First-principles data

Calculations on the (0001) surface of hexagonal Na3P (P63/mmc) (13.2 Å film) with r²SCAN yield an ionization energy of 2.68 eV.

Calculations on N-site C in willemite-II silicon nitride (substitution level 1/16) with r²SCAN yield a net spin moment of the cell of 1 μB and a largest spin moment on one atom of 0.245 μB.

Calculations on Cd$_{2}$ZnS$_{2}$Se(010) (Imm2) (slab thickness = 12.2 Å) with SCAN (remark: doubtful: it includes the strain energy of another functional's geometry) yield a surface energy of 0.48 J/m2.

With r²SCAN, we obtain for a neutral Al-site vacancy (next to 8 Al and 4 Mg) in MgAl$_{3}$ (Cmmm) (simulation box of 32 atoms) (remark: doubtful: the k-mesh, or the interpolation on it, may be too coarse) a density of states within about 0.4 eV of the Fermi level of 0.374 states/eV per atom.

With MACE-MPA-0 (machine-learned potential), we obtain for the (11-20) surface of Ni2Al5 (R-3m) (5.6 Å film) a surface energy of 1.23 J/m2.

With PBE+D3(BJ), we obtain for a nanosheet of Pt$_{2}$SSe$_{2}$Te (remark: doubtful) an ionization energy of 5.03 eV.

Calculations on a sheet of TeSeO6 (C2) (1 layer) with PBE+D3(BJ) yield an electron affinity of 6.73 eV.

With GGA-PBEsol, we obtain for CoNi$_{3}$B$_{2}$(110) (Fmm2) (slab thickness = 3.6 Å) a work function of 4.46 eV.

With GGA-PBEsol, we obtain for α-LiFeO2-type lithium indium oxide(110) (slab thickness = 9.2 Å) an ionization energy of 5.47 eV.

With GGA-PBEsol, we obtain for VNbC$_{2}$(11$\bar{2}$0) (P$\bar{6}$m2) (slab thickness = 7.6 Å) a mean distance to the nearest neighbour of 1.954 Å, a distance between the film's outermost nuclei of 6.105 Å and a shortest distance between two atoms of 1.497 Å.

Calculations on SnGeSb$_{2}$(11$\bar{2}$0) (R3m) (slab thickness = 7.3 Å) with LDA yield a surface energy of 0.43 J/m2.

Calculations on a sheet of HfTaS2Se2 (Pm) (2 layers) with optB88-vdW (remark: doubtful) yield a work function of 5.33 eV.

Calculations on WMo$_{5}$(100) (P2/m) (slab thickness = 5.4 Å) with GGA-PBEsol yield a mean distance to the nearest neighbour of 2.512 Å, a distance between the film's outermost nuclei of 3.966 Å and a shortest distance between two atoms of 2.482 Å.

Calculations on a neutral In vacancy in In2AlPAs2 (Cm) (30-atom cell) with GGA-PBEsol yield a calculated widest gap near the Fermi level of 0.508 eV and a calculated gap between filled and empty levels of 0.000 eV.

Calculations on a neutral N-site vacancy (site 5 of 8) in GeSi$_{5}$N$_{8}$ (Pm) (28-site supercell, all Δμ = 0 relative to the elemental phases) with GGA-PBEsol (remark: doubtful: it includes the strain energy of another functional's geometry) yield a formation energy of 5.84 eV.

With GGA-PBEsol, we obtain for ferroelectric lithium tantalate(11$\bar{2}$0) (slab thickness = 10.4 Å) (remark: doubtful: it includes the strain energy of another functional's geometry) a surface energy of 1.33 J/m2.